DFT results

ErAgSn in P6₃mc, no. 186, (10-12)-oriented surface by r²SCAN+rVV10 -> specific surface energy 1.37 J/m²
Fe₄Ni in R-3m, no. 166, (01-15)-oriented surface by DFT-r2SCAN -> specific surface energy 2.37 J/m²
Sn₅O₆ in P2₁/c, no. 14, (90-2)-oriented surface by r²SCAN+rVV10 -> specific surface energy 0.70 J/m²
Cu₂HgSnTe₃Se in Cm, no. 8, (10-1)-oriented surface by r²SCAN+rVV10 -> specific surface energy 0.47 J/m²
LiRh₃ in Imm2, no. 44, (010)-oriented surface by DFT-r2SCAN -> specific surface energy 2.03 J/m²
AcSnO in P4/nmm, no. 129, (201)-oriented surface by DFT-r2SCAN -> specific surface energy 0.63 J/m²
LaScPt₂Ge₂ in P-3m1, no. 164, (01-13)-oriented surface by DFT-r2SCAN -> specific surface energy 1.35 J/m²
YRhO₃ in Pnma, no. 62, (111)-oriented surface by r²SCAN+rVV10 (remark: may be polar) -> specific surface energy 2.27 J/m²
CaO3 in Aea2, (211) surface by DFT-r2SCAN (remark: may be polar) -> specific surface energy 1.04 J/m²
pyrochlore Nd₂Zr₂O₇, (331)-oriented surface by DFT-r2SCAN -> specific surface energy 1.29 J/m²
ErNiIr in Imma, no. 74, (110)-oriented surface, non-spin-polarized by DFT-r2SCAN -> specific surface energy 1.95 J/m²
BaCuO₂ in Cmcm, no. 63, (111)-oriented surface by DFT-r2SCAN -> specific surface energy 0.57 J/m²